Within PBEsol+DMFT, L12 Fe<sub>3</sub>Pt (space group Pm-3m, no. 221) is found to have a largest lasting moment of a d shell in the paramagnet of 2.272 μB and a largest instantaneous moment of a d shell of 2.641 μB.

Co<sub>3</sub>Ga (space group I4/mmm, no. 139) was studied in PBEsol+DMFT, where its largest lasting moment of a d shell in the paramagnet equals 0.917 μB, its largest instantaneous moment of a d shell equals 1.629 μB and its mass enhancement of the quasiparticles equals 2.323.

Iridium on the cobalt site in Sc<sub>4</sub>RhCo<sub>2</sub>Zn (space group R-3m, no. 166) (25% Ir doping) was studied in PBEsol+DMFT, where its largest lasting moment of a d shell in the paramagnet equals 0.343 μB and its largest instantaneous moment of a d shell equals 1.475 μB.

Chromium on the molybdenum site in CaMo<sub>2</sub>O<sub>4</sub> (space group Imma, no. 74) (substitution level 1/8) was studied in PBEsol+DMFT, where its largest lasting moment of a d shell in the paramagnet equals 2.904 μB and its largest instantaneous moment of a d shell equals 3.039 μB.

Within PBEsol+DMFT, NiPtLi<sub>12</sub> (space group P2/m, no. 10) is found to have a largest lasting moment of a d shell in the paramagnet of 0.079 μB, a largest instantaneous moment of a d shell of 0.872 μB and a mass enhancement of the quasiparticles of 1.072.

B2 CoSi was studied in PBEsol+DMFT, where its largest lasting moment of a d shell in the paramagnet equals 0.260 μB and its largest instantaneous moment of a d shell equals 1.311 μB.

Within PBEsol+DMFT, LaNiFeAl2 (space group P4/nmm) is found to have a largest lasting moment of a d shell in the paramagnet of 0.886 μB, a largest instantaneous moment of a d shell of 1.928 μB and a mass enhancement of the quasiparticles of 1.671.

Within PBEsol+DMFT, ruthenium on the iridium site in Ir<sub>3</sub>In<sub>7</sub> (space group Im-3m, no. 229) (substitution level 1/12) is found to have a largest lasting moment of a d shell in the paramagnet of 0.220 μB and a largest instantaneous moment of a d shell of 1.480 μB.